{"compound": "MgZr2O5", "space_group": "C2/c, #15", "method": "DFT (r2SCAN)", "magnetic moment per atom [Bohr magnetons per atom]": 0.00}
{"compound": "CsNbTeO6", "space_group": "P312, #149", "method": "hybrid DFT (HSE06)", "magnetic moment per atom [Bohr magnetons per atom]": 0.00}
{"compound": "K2Sc6Se9", "space_group": "P-31m", "method": "DFT (r2SCAN)", "magnetic moment per atom [Bohr magnetons per atom]": 0.00}
{"compound": "Na2MoO4", "space_group": "Fd-3m", "method": "r2SCAN+rVV10", "magnetic moment per atom [Bohr magnetons per atom]": 0.00}
{"compound": "Mn2Co2GaAl3", "space_group": "C2/m", "method": "DFT (r2SCAN)", "magnetic moment per atom [Bohr magnetons per atom]": 0.00}
{"compound": "La8SiTe4S3", "space_group": "R-3m, #166", "method": "r2SCAN+rVV10", "magnetic moment per atom [Bohr magnetons per atom]": 0.00}
{"compound": "Li3Fe4Ir8Si", "space_group": "Pm-3m, #221", "method": "DFT (r2SCAN)", "magnetic moment per atom [Bohr magnetons per atom]": 0.99}
{"compound": "SrH2Te2O8", "space_group": "P21/c, #14", "method": "DFT (r2SCAN)", "magnetic moment per atom [Bohr magnetons per atom]": 0.00}
{"compound": "ordered KTa0.5Nb0.5O3", "space_group": "P4mm, #99", "method": "hybrid DFT (HSE06)", "magnetic moment per atom [Bohr magnetons per atom]": 0.00}
{"compound": "defect chalcopyrite CdAl2Se4", "space_group": "I-4", "method": "r2SCAN+rVV10", "magnetic moment per atom [Bohr magnetons per atom]": 0.00}
{"compound": "LaNb3O9", "space_group": "P212121, #19", "method": "DFT (r2SCAN)", "magnetic moment per atom [Bohr magnetons per atom]": 0.00}
{"compound": "TlScW2O8", "space_group": "C2/c, #15", "method": "DFT (r2SCAN)", "magnetic moment per atom [Bohr magnetons per atom]": 0.00}
{"compound": "Na2LiCuAl4Si2", "space_group": "I4/mmm, #139", "method": "DFT (r2SCAN)", "magnetic moment per atom [Bohr magnetons per atom]": 0.00}
{"compound": "Ba2PbZrO6", "space_group": "R-3, #148", "method": "DFT (r2SCAN)", "magnetic moment per atom [Bohr magnetons per atom]": 0.00}
{"compound": "Fr2Mo2O7", "space_group": "P-1, #2", "method": "DFT (r2SCAN)", "magnetic moment per atom [Bohr magnetons per atom]": 0.00}
{"compound": "half-Heusler HfNiPb", "method": "DFT (r2SCAN)", "magnetic moment per atom [Bohr magnetons per atom]": 0.00}